DFT results

| formula | case | theory | remark | result |
|---|---|---|---|---|
| amorphous In-Ga-Zn oxide (In:Ga:Zn = 1:3:6) | O atom (bonded to 1 In and 3 Zn; 3.47 Å from the defect) at an O vacancy holding one H (charge +1; as H on metal; the missing O was bonded to 1 Ga and 3 Zn; nearest metals Zn at 1.7 Å, Zn at 2.1 Å, Ga at 2.7 Å, Zn at 2.7 Å and Ga at 3.5 Å) | LAK on r2SCAN geometries | such values missed their lab check; a learned potential made the glass | quadrupole coupling C_Q of ¹⁷O -0.78 MHz |
| cubic indium oxide | pair made of molybdenum at the indium position and magnesium at the indium position, charge +2, on the In site with 6 O at 2.18 Å and the In site with 6 O at 2.13 to 2.23 Å, atom: Mo with 6 O at 1.82 to 2.16 Å, part of the defect | PBEsol ΔSCF on r2SCAN geometries | such values missed their lab check, which had only other elements; less sure, as charge may have moved towards the hole | core-level Mo 3d binding-energy shift (relative to Mo on In's site at charge +3) -0.35 eV |
| unsupported (011) nanosheet comprising 3 cationic layers of antipolar Pbca-ZrO2 | clean slab, indexed to a 10.1 × 5.3 × 5.1 Å bulk cell | PBEsol on r2SCAN+rVV10 geometries | not checked against measurements; the film left that phase as it relaxed, and what it became depends on the search | excess energy per surface area (mean of both faces, relative to the crystal) 1.226 J/m²; energy relative to the bulk monoclinic (P21/c) phase 980.9 meV per cation |
| α-Al2O3 (0001) surface after substituting 2 F for O at 5.1 per square nanometre, starting from the bare surface | recoil ejection of AlF from the surface, outward-normal kick to the whole AlF group incl. shared ligands, 2 Al-O, 2 Al-F and 1 F-Al bonds to the surface, Al 1.70 Å below the highest atom, 1.37 nm² cell, 0 K | PBEsol on r2SCAN geometries | not checked against measurements | frozen-atom removal energy (to take neutral AlF far away with every atom frozen) 12.38 eV |